compound, symmetry, theory, energy difference ΔE = E(AFM) − E(FM) with both states in the same structure [meV per magnetic atom], Δ(E_AFM − E_FM) per +1% volumetric strain [meV per magnetic atom], excess volume ΔV/V of the FM configuration over the antiparallel configuration [%], FM/AFM ratio of local magnetic moment magnitudes, magnitude of the shift in the ferromagnetic stabilization energy relative to antiparallel order for a 1% larger cell volume [meV per magnetic atom], magnitude of the volume change needed to make the two magnetic orders degenerate [%]
FeCO3 (ferrous carbonate), "C2/c, #15", r2SCAN+U, -6.6, 0.30, 0.08, 1.00, 0.30, 21.8
As2Cd2MnO2Sr2, "I4/mmm, #139", DFT-r2SCAN, -29.0, 0.04, 0.01, 1.01, 0.04, 594.2